compound  space group  system  method  remark  result
LaScAl2O6  P-3m1  +0.5% uniaxial strain along [11-20]  HSE06  -  optical reflectance for 589 nm light 9.992 %; n(589 nm) 1.924; extinction coefficient at 589 nm 0.000; n(193 nm) 2.505; extinction coefficient at 193 nm 0.429
Mg6Rh2Pt  P-3m1  +2% biaxial strain in the (0001) plane  MS0  -  optical reflectance for 589 nm light 54.44 %; n(589 nm) 2.280; extinction coefficient at 589 nm 3.043; n(193 nm) 0.918; extinction coefficient at 193 nm 1.586
Ca2SrCuO4  Cmmm  on the lattice of Ca2CdCuO4  r2SCAN  -  optical reflectance for 589 nm light 4.995 %; n(589 nm) 1.572; extinction coefficient at 589 nm 0.056; n(193 nm) 2.072; extinction coefficient at 193 nm 0.635
InAlPAs  I41md  -  PBEsol+D3  -  optical reflectance for 589 nm light 50.65 %; n(589 nm) 4.897; extinction coefficient at 589 nm 2.217; n(193 nm) 1.031; extinction coefficient at 193 nm 2.663
UCu2Si2  I4/mmm  -  r2SCAN  -  optical reflectance for 589 nm light 50.77 %; n(589 nm) 3.618; extinction coefficient at 589 nm 2.841; n(193 nm) 2.021; extinction coefficient at 193 nm 2.379
RuCuAl3  I4mm  +4.5% shear strain between [110] and [001]  r2SCAN  -  optical reflectance for 589 nm light 47.95 %; n(589 nm) 3.159; extinction coefficient at 589 nm 2.642; n(193 nm) 1.574; extinction coefficient at 193 nm 2.529
Zr2TiSe3Te3  P3m1  -  LDA  -  optical reflectance for 589 nm light 42.38 %; n(589 nm) 2.631; extinction coefficient at 589 nm 2.254; n(193 nm) 1.718; extinction coefficient at 193 nm 1.718
Cu6CoNi  P-6m2  -  r2SCAN  -  optical reflectance for 589 nm light 64.49 %; n(589 nm) 2.194; extinction coefficient at 589 nm 3.809; n(193 nm) 1.063; extinction coefficient at 193 nm 1.781
Zr2Ta2NbRu  C2/m  -  v2-sregTM  -  optical reflectance for 589 nm light 65.67 %; n(589 nm) 3.713; extinction coefficient at 589 nm 4.588; n(193 nm) 1.187; extinction coefficient at 193 nm 2.625
Hf6CrSn2  P-62m  +1.2% biaxial strain in the (10-10) plane  r2SCAN  -  optical reflectance for 589 nm light 48.20 %; n(589 nm) 3.334; extinction coefficient at 589 nm 2.639; n(193 nm) 1.680; extinction coefficient at 193 nm 2.096
TiSn2S2Se4  P3m1  at 3 GPa  rev-vdW-DF2  -  optical reflectance for 589 nm light 41.23 %; n(589 nm) 3.783; extinction coefficient at 589 nm 1.695; n(193 nm) 1.417; extinction coefficient at 193 nm 2.292
K2CuAuCl6  I4/mmm  -  AM05  doubtful: the result may have an error that comes from the set-up or the analysis  optical reflectance for 589 nm light 20.82 %
TaW5Mo4  P4/mmm  -1.5% biaxial strain in the (001) plane  PBEsol  -  optical reflectance for 589 nm light 58.95 %; n(589 nm) 3.751; extinction coefficient at 589 nm 3.739; n(193 nm) 1.109; extinction coefficient at 193 nm 3.389
Ge3Si3C2  Pmm2  -3.6% uniaxial strain along [001], other dimensions held  PBEsol  -  optical reflectance for 589 nm light 36.71 %; n(589 nm) 4.003; extinction coefficient at 589 nm 0.520; n(193 nm) 1.312; extinction coefficient at 193 nm 2.937
InGa3PSb3  Amm2  -3% biaxial strain in the (100) plane  PBEsol  -  optical reflectance for 589 nm light 43.53 %; n(589 nm) 4.275; n(193 nm) 0.811; extinction coefficient at 193 nm 2.358
Fe7Pt  P4/mmm  -  PBEsol  -  optical reflectance for 589 nm light 59.00 %; n(193 nm) 1.266
Co2N (dicobalt nitride)  P42/mnm  -  v2-sregTM  -  optical reflectance for 589 nm light 62.41 %; n(589 nm) 3.538; extinction coefficient at 589 nm 4.130; n(193 nm) 0.979; extinction coefficient at 193 nm 1.299
ZrTaNb  P3m1  -1.2% biaxial strain in the (0001) plane  WC  -  optical reflectance for 589 nm light 56.10 %; n(589 nm) 2.465; extinction coefficient at 589 nm 3.233; n(193 nm) 0.850; extinction coefficient at 193 nm 2.637
Ga3Al3N5P  Pmm2  -1.5% uniaxial strain along [010]  TPSS  -  optical reflectance for 589 nm light 18.45 %; n(589 nm) 2.502; extinction coefficient at 589 nm 0.096; n(193 nm) 2.494; extinction coefficient at 193 nm 1.922
Pb3HgTe4  P4/mmm  at 8 GPa  rMS-RPBEl  -  optical reflectance for 589 nm light 68.77 %; extinction coefficient at 589 nm 5.120; n(193 nm) 1.376; extinction coefficient at 193 nm 1.729
NbFeGa5  P4/mmm  -  r2SCAN  -  optical reflectance for 589 nm light 50.69 %; n(589 nm) 3.227; extinction coefficient at 589 nm 2.883; n(193 nm) 1.483; extinction coefficient at 193 nm 3.283
SnPTe3  P21/m  -  PBEsol  -  optical reflectance for 589 nm light 59.55 %; n(589 nm) 4.141; extinction coefficient at 589 nm 3.811; n(193 nm) 0.876; extinction coefficient at 193 nm 2.061
Nb3Au5  P4/mmm  -  r2SCAN  -  optical reflectance for 589 nm light 53.37 %; n(589 nm) 3.711; extinction coefficient at 589 nm 3.105; n(193 nm) 1.531; extinction coefficient at 193 nm 2.257
Mo2Ni7  C2/m  -  MGGAC  -  optical reflectance for 589 nm light 69.34 %; n(589 nm) 3.322; extinction coefficient at 589 nm 4.966; n(193 nm) 0.889; extinction coefficient at 193 nm 1.975
BaAgPTe4  I-4  -  mBJ  -  optical reflectance for 589 nm light 23.75 %; n(589 nm) 2.846; extinction coefficient at 589 nm 0.374; n(193 nm) 1.760; extinction coefficient at 193 nm 1.701
AuCu5P  P4/mmm  -  PBEsol  -  optical reflectance for 589 nm light 65.95 %; n(589 nm) 1.753; extinction coefficient at 589 nm 3.607; extinction coefficient at 193 nm 1.683
VPt8  I4/mmm  -  PBEsol  -  optical reflectance for 589 nm light 75.60 %; n(589 nm) 2.596; n(193 nm) 1.293; extinction coefficient at 193 nm 1.526
Hg3CdS2Se2  Cmm2  -  r2SCAN  -  optical reflectance for 589 nm light 27.28 %; n(589 nm) 3.033; n(193 nm) 1.882; extinction coefficient at 193 nm 1.461
SrCu3O4  Pm-3n  on the lattice of CaCu3O4  BEEF-vdW  -  optical reflectance for 589 nm light 20.54 %; n(589 nm) 1.662; extinction coefficient at 589 nm 1.131; n(193 nm) 1.347; extinction coefficient at 193 nm 0.896
HgReF6  R-3  -  PBEsol  -  optical reflectance for 589 nm light 2.485 %; n(589 nm) 1.374; extinction coefficient at 589 nm 0.002; n(193 nm) 1.293
Rb2LaYO4  P2/m  on the lattice of K2LaYO4  HSE06+BSE  -  optical reflectance for 589 nm light 10.41 %; n(589 nm) 1.953
In4Ga3AlSb8  P-4m2  -  PBEsol  -  optical reflectance for 589 nm light 43.10 %; n(589 nm) 4.023; extinction coefficient at 193 nm 2.065